First-principles data

We ran r²SCAN on NaBaSi2O6 [P4/mmm] and found that its maximum local magnetic moment is 0.42 μ_B, its saturation magnetization is 0.00 T, its spin polarization ratio at the Fermi energy (absolute value) is 0.0 % and its energy by which FM order is favored over the best competing order is -8 meV per magnetic atom. We ran r²SCAN on LaCo2B2C [I4/mmm] and found that its maximum local magnetic moment is 1.21 μ_B, its saturation magnetization is 0.00 T, its spin polarization ratio at the Fermi energy (absolute value) is 0.0 % and its energy by which FM order is favored over the best competing order is -43 meV per magnetic atom. We ran GGA-PBEsol on La2RuN3 [Immm] (remark: the magnetic order is undecided) and found that its maximum local magnetic moment is 0.15 μ_B, its saturation magnetization is 0.00 T, its spin polarization ratio at the Fermi energy (absolute value) is 0.0 % and its energy by which FM order is favored over the best competing order is -2 meV per magnetic atom. When Li2VP2 [P-3m1] is calculated with r²SCAN (remark: the magnetic order is undecided), the maximum local magnetic moment is 1.31 μ_B, the saturation magnetization is 0.18 T, the spin polarization ratio at the Fermi energy (absolute value) is 76 % and the energy by which FM order is favored over the best competing order is 1 meV per magnetic atom. When CrP [Pnma] is calculated with r²SCAN, the maximum local magnetic moment is 2.32 μ_B, the saturation magnetization is 0.00 T, the spin polarization ratio at the Fermi energy (absolute value) is 0.0 % and the energy by which FM order is favored over the best competing order is -70 meV per magnetic atom. We ran r²SCAN on NiMnN [P4/mmm] and found that its maximum local magnetic moment is 3.07 μ_B, its saturation magnetization is 0.00 T, its spin polarization ratio at the Fermi energy (absolute value) is 0.0 % and its energy by which FM order is favored over the best competing order is -88 meV per magnetic atom. When Sc2B [R-3m] is calculated with r²SCAN (remark: the magnetic order is undecided), the maximum local magnetic moment is 0.44 μ_B, the saturation magnetization is 0.12 T, the spin polarization ratio at the Fermi energy (absolute value) is 12 % and the energy by which FM order is favored over the best competing order is 3 meV per magnetic atom. We ran r²SCAN on beta-USi2 [P6/mmm] and found that its maximum local magnetic moment is 2.08 μ_B, its saturation magnetization is 0.00 T, its spin polarization ratio at the Fermi energy (absolute value) is 0.0 % and its energy by which FM order is favored over the best competing order is -63 meV per magnetic atom. When Y3RhP [Cmcm] is calculated with r²SCAN, the maximum local magnetic moment is 0.08 μ_B, the saturation magnetization is 0.07 T, the spin polarization ratio at the Fermi energy (absolute value) is 19 % and the energy by which FM order is favored over the best competing order is 9 meV per magnetic atom. We ran GGA-PBEsol on LaScSb [I4/mmm] (remark: the magnetic order is undecided) and found that its maximum local magnetic moment is 0.25 μ_B, its saturation magnetization is 0.06 T, its spin polarization ratio at the Fermi energy (absolute value) is 17 % and its energy by which FM order is favored over the best competing order is 0.0 meV per magnetic atom. When Cs8Au3 [Pm-3m] is calculated with r²SCAN, the maximum local magnetic moment is 0.06 μ_B, the saturation magnetization is 0.04 T and the spin polarization ratio at the Fermi energy (absolute value) is 17 %. We ran r²SCAN on LaBeSi [P6_3/mmc] and found that its maximum local magnetic moment is 0.16 μ_B, its saturation magnetization is 0.11 T and its spin polarization ratio at the Fermi energy (absolute value) is 30 %. We ran r2SCAN+rVV10 on cubic Laves phase ScCo2 and found that its maximum local magnetic moment is 1.51 μ_B, its saturation magnetization is 0.60 T, its spin polarization ratio at the Fermi energy (absolute value) is 61 % and its energy by which FM order is favored over the best competing order is 72 meV per magnetic atom. When Nd2ThC3 [P-3m1] is calculated with r²SCAN (remark: 4f moments left out), the maximum local magnetic moment is 0.41 μ_B, the saturation magnetization is 0.18 T, the spin polarization ratio at the Fermi energy (absolute value) is 49 % and the energy by which FM order is favored over the best competing order is 6 meV per magnetic atom. When full-Heusler Co2MnSi is calculated with r²SCAN, the maximum local magnetic moment is 3.08 μ_B, the saturation magnetization is 1.34 T, the spin polarization ratio at the Fermi energy (absolute value) is 100 % and the energy by which FM order is favored over the best competing order is 182 meV per magnetic atom. Experiment gives Co2MnSi (Fm-3m) an ordered moment of 3.57 μB (Heusler, for Mn) and a saturation magnetisation of 1.282 T (bulk). When Zr2Nb3Al [P6_3/mmc] is calculated with r²SCAN (remark: the magnetic order is undecided), the maximum local magnetic moment is 0.12 μ_B, the saturation magnetization is 0.05 T, the spin polarization ratio at the Fermi energy (absolute value) is 6 % and the energy by which FM order is favored over the best competing order is 1 meV per magnetic atom. When Ti3NbGa2 [P-3m1] is calculated with r²SCAN, the maximum local magnetic moment is 0.32 μ_B, the saturation magnetization is 0.05 T, the spin polarization ratio at the Fermi energy (absolute value) is 31 % and the energy by which FM order is favored over the best competing order is 3 meV per magnetic atom. When Y6RuGa [P2_1/m] is calculated with r²SCAN, the maximum local magnetic moment is 0.06 μ_B, the saturation magnetization is 0.05 T, the spin polarization ratio at the Fermi energy (absolute value) is 25 % and the energy by which FM order is favored over the best competing order is 10 meV per magnetic atom. We ran r2SCAN+U on MgNiO2 [Fd-3m] and found that its maximum local magnetic moment is 1.70 μ_B, its saturation magnetization is 0.63 T and its energy by which FM order is favored over the best competing order is 1.2 meV per magnetic atom. When TiTa2W [Fm-3m] is calculated with r2SCAN+rVV10 (remark: the magnetic order is undecided), the maximum local magnetic moment is 0.65 μ_B, the saturation magnetization is 0.00 T, the spin polarization ratio at the Fermi energy (absolute value) is 0.0 % and the energy by which FM order is favored over the best competing order is -2.6 meV per magnetic atom. When ScCo2Zn3 [Cmmm] is calculated with r²SCAN, the maximum local magnetic moment is 1.55 μ_B, the saturation magnetization is 0.00 T, the spin polarization ratio at the Fermi energy (absolute value) is 0.0 % and the energy by which FM order is favored over the best competing order is -18 meV per magnetic atom. When SrNI [C2/m] is calculated with r²SCAN, the maximum local magnetic moment is 0.07 μ_B, the saturation magnetization is 0.03 T, the spin polarization ratio at the Fermi energy (absolute value) is 45 % and the energy by which FM order is favored over the best competing order is 19 meV per magnetic atom.